Simulation summary

* Ti₆In₂O in Fm3̄m: PBEsol0 (remark: doubtful) calculated bandgap 1.06 eV